Calculated properties

1. Ba3La4O9 (R3), holes: r2SCAN+SOC thermopower at 300 K for a doping level of 1e+18 cm⁻³ 677 μV K⁻¹, thermopower at 300 K for a doping level of 1e+19 cm⁻³ 479 μV K⁻¹, thermopower at 300 K for a doping level of 1e+20 cm⁻³ 287 μV K⁻¹, thermopower at 300 K for a doping level of 1e+21 cm⁻³ 119 μV K⁻¹
2. CaCu3Ga2Sb2O12 (Pn-3), at 600 K: r2SCAN median heat-carrier MFP 25 nm, median phonon group velocity (heat-carrying modes) 3.8 km/s, median τph (heat carriers) 4.9 ps
3. BaGeO₆Te (#188), p-type conduction: r2SCAN+SOC thermopower at 900 K for a doping level of 1e+18 cm⁻³ 843 μV K⁻¹, thermopower at 900 K for a doping level of 1e+19 cm⁻³ 645 μV K⁻¹, thermopower at 900 K for a doping level of 1e+20 cm⁻³ 447 μV K⁻¹, thermopower at 900 K for a doping level of 1e+21 cm⁻³ 252 μV K⁻¹
4. CuPS3 (P42/mnm): r2SCAN+SOC (remark: The undoped crystal's own electrons and holes change the coefficient by 10 μV/K or more up to 10¹⁸ per cm³ at 900 K, and the second set's often at heavier doping and lower temperature too. Those values hang on the gap, and on giving electrons and holes the same relaxation time. r2SCAN usually makes a gap too narrow. HSE06 gives these bands a gap of 2.23 eV) a-axis electrical conductivity per relaxation time σ/τ of the undoped material at 900 K 0.0027 ×10¹⁸ per Ω m s, ratio of c-axis electrical conductivity to relaxation time at 900 K without doping 0.00075 ×10¹⁸ per Ω m s